DFT results

* rhombohedral VNbCN [R3m, rhombohedral]: GGA-PBEsol formation enthalpy -0.89 eV atom⁻¹
* rutile SnO₂ [P4₂/mnm, tetragonal]: r²SCAN (remark: doubtful: it includes the strain energy of another functional's geometry) formation enthalpy -1.88 eV atom⁻¹ [experimental value: formation enthalpy -138.8 kcal/mol (rutile)]
* NbMo3 [P-1]: SevenNet-0 (machine-learned potential) formation enthalpy -0.13 eV atom⁻¹
* trigonal Ag₁₄Mn₂O₉ [P3, trigonal]: PBE+U formation enthalpy -0.50 eV atom⁻¹
* monoclinic LiAlBiNbO₆ [Pm, monoclinic]: vdW-DF-cx formation enthalpy -2.53 eV atom⁻¹
* Cu2TaNbO6 [R-3]: PW91 (remark: doubtful: it includes the strain energy of another functional's geometry) formation enthalpy -2.13 eV atom⁻¹
* trigonal WSnTe₄ [P3m1, trigonal]: rev-vdW-DF2 formation enthalpy 0.12 eV atom⁻¹
* trigonal SnZn₂S₃ [P3m1, trigonal]: GGA-PBEsol formation enthalpy -0.56 eV atom⁻¹
* LiKF2 [P4/mmm]: GGA-PBEsol formation enthalpy -2.73 eV atom⁻¹
* tetragonal GeSc₂Te₄ [I4̄m2, tetragonal]: GGA-PBEsol formation enthalpy -0.81 eV atom⁻¹
* Au2Cu2InSn [I4mm]: GGA-PBEsol formation enthalpy -0.13 eV atom⁻¹
* orthorhombic Ru₃Ir₂NiCu₂ [C222, orthorhombic]: PET-OMat-S (machine-learned potential) formation enthalpy 0.15 eV atom⁻¹
* orthorhombic YAl₃InN₅ [Imm2, orthorhombic]: GGA-PBE formation enthalpy -0.86 eV atom⁻¹
* Sr2CaPb3O9 [Cmmm]: GGA-PBEsol (remark: doubtful: it includes the strain energy of another functional's geometry) formation enthalpy -1.65 eV atom⁻¹
* tetragonal NdCo₄Si₂ [P4₂/mnm, tetragonal]: GGA-PBE formation enthalpy -0.46 eV atom⁻¹
* trigonal ordered ReSe₁.₅Te₀.₅ [P3m1, trigonal]: r²SCAN (remark: doubtful: it includes the strain energy of another functional's geometry) formation enthalpy -0.01 eV atom⁻¹
* trigonal ordered In₀.₂₅Ga₀.₇₅S [P3m1, trigonal]: PBE+D3(BJ) formation enthalpy -0.68 eV atom⁻¹
* orthorhombic ZrTiV₂Si₄ [Pmm2, orthorhombic]: AM05 (remark: doubtful: it includes the strain energy of another functional's geometry) formation enthalpy -0.50 eV atom⁻¹
* trigonal Na₅LiF₆ [P3̄m1, trigonal]: GGA-PBEsol (remark: doubtful: it includes the strain energy of another functional's geometry) formation enthalpy -2.71 eV atom⁻¹
* Ti7Ru3Al4 [P4mm]: LDA (remark: doubtful: it includes the strain energy of another functional's geometry) formation enthalpy -0.47 eV atom⁻¹
* WMo3Se2Te6 [P3m1]: LDA (remark: doubtful: it includes the strain energy of another functional's geometry) formation enthalpy -0.33 eV atom⁻¹
* tetragonal PrFe₄Sb₂ [P4₂/mnm, tetragonal]: GGA-PBE formation enthalpy -0.16 eV atom⁻¹
* tetragonal K₃MgMn₂F₉ [P4/mmm, tetragonal]: PBE+U formation enthalpy -3.21 eV atom⁻¹
* monoclinic HfTaN₂ [C2, monoclinic]: GGA-PBEsol formation enthalpy -1.54 eV atom⁻¹